Simulation summary

DFT-LDA predicts that ZnWS$_4$ [C2/c] has a calculated E$_{gap}$ of 0.00 eV. hybrid DFT (HSE06) gives a (010) slab of Y$_2$NiGe$_6$ [Amm2] (7.9 Å film) (remark: doubtful) an average DOS within approximately ±0.2 eV of the Fermi level of 0.328 states/eV per atom. r2SCAN0 gives ordered Al$_{1.5}$Ga$_{2.5}$C$_3$ [Pm] a calculated E$_{gap}$ of 2.39 eV. SevenNet-l3i5 (machine-learned potential) gives Ru$_5$Ni$_3$ [P3m1] an enthalpy of formation of 0.10 eV per atom. hybrid DFT (HSE06) gives a neutral Au vacancy in PtPd9Au2 [P4/mmm] (24-atom cell, from the pure elements) (remark: doubtful: it includes the strain energy of another functional's geometry) a defect formation enthalpy ΔH$_f$ of 1.66 eV. DFT (r2SCAN) gives neutral $\mathrm{Va_{O}}$ in La$_2$Y$_2$O [P4/mmm] (30-atom cell, from the pure elements) a defect formation enthalpy ΔH$_f$ of 6.62 eV. r2SCAN+rVV10 predicts that CaNi$_2$In$_2$ [C2/m] has an average DOS within approximately ±0.2 eV of the Fermi level of 0.602 states/eV per atom. PBE0@PBE gives the (010) surface of Ca2ZrSnS6 [P21/c] (14.0 Å film) a VBM depth below vacuum of 7.05 eV. r2SCAN+D3(BJ) gives neutral $\mathrm{Va_{Hf}}$ in HfZr$_2$N [Cmc2$_1$] (32-atom cell, from the pure elements) (remark: doubtful: it includes the strain energy of another functional's geometry) a defect formation enthalpy ΔH$_f$ of 4.28 eV. DFT-LDA predicts that Y$_7$Ga$_3$N$_2$ [P2/m] has an average DOS within approximately ±0.4 eV of the Fermi level of 0.472 states/eV per atom. hybrid DFT (HSE06) gives neutral $\mathrm{N_{i}}$ in CaPdIn [P31m] (27-atom cell) an average DOS within approximately ±0.4 eV of the Fermi level of 0.366 states/eV per atom. DFT (PBEsol) predicts that ordered MgZn$_2$In$_{1.5}$Ga$_{0.5}$O$_6$ [Pm] has an electron effective mass m* of 0.17 m_e. DFT (PBEsol) gives the (100) surface of Pd4AuIn [C2/m] (4.2 Å film) a vacuum work function of 4.61 eV. DFT (PBEsol) gives SrCuMnSe$_3$ [Cmcm] an enthalpy of formation of -0.84 eV per atom. hybrid DFT (HSE06) predicts that a (100) slab of BeCd$_3$Te$_4$ [I-42m] (9.4 Å film) has a VBM depth below vacuum of 5.86 eV. PBEsol+DMFT gives a (10-10) slab of RuIr$_2$Co$_2$ [P-3m1] (6.9 Å film) a maximum long-time d-shell magnetic moment in the paramagnetic phase of 1.692 Bohr magnetons, a maximum short-time (τ = 0) d-shell moment of 1.910 Bohr magnetons and a quasi-particle mass in units of the bare band mass of 3.158. DFT (r2SCAN) predicts that neutral $\mathrm{Zn_{Ti}}$ (next to 4 Ga and 8 Ti) in Ti$_6$ZnGa [P4/mmm] (32-atom cell) has an average DOS within approximately ±0.4 eV of the Fermi level of 1.075 states/eV per atom. TM predicts that cubic Laves phase TiCr$_2$ has an average DOS within approximately ±0.4 eV of the Fermi level of 0.647 states/eV per atom. GAM predicts that the (110) surface of RuPt8 [I4/mmm] (5.9 Å film) has an average DOS within approximately ±0.2 eV of the Fermi level of 1.763 states/eV per atom. PBEsol+DMFT predicts that $\mathrm{Cu_{W}}$ in 2H-tungsten diselenide (1 in 8) has a maximum long-time d-shell magnetic moment in the paramagnetic phase of 0.000 Bohr magnetons and a maximum short-time (τ = 0) d-shell moment of 0.330 Bohr magnetons. DFT (r2SCAN) predicts that neutral $\mathrm{Va_{Pd}}$ in Ti$_4$Nb$_3$Pd [Pmmm] (32-atom cell) has an average outward displacement of the defect's nearest neighbors of -0.104 angstrom and a largest displacement of a host atom of 0.126 angstrom. vdW-DF3-opt1 gives the (010) surface of Cd4S3Te [Cm] (10.6 Å film) an E$_{vac}$ − E$_{CBM}$ of 4.49 eV. DFT (r2SCAN) predicts that Ge substituting for As (site 2 of 2) in Cs2Mo3As3 [P-6m2] (1 in 12) has an average DOS within approximately ±0.4 eV of the Fermi level of 0.516 states/eV per atom. hybrid DFT (HSE06) gives a (001) slab of MgPd$_2$ [Pnma] (12.2 Å film) (remark: doubtful: it includes the strain energy of another functional's geometry) a surface energy of 1.44 J/m².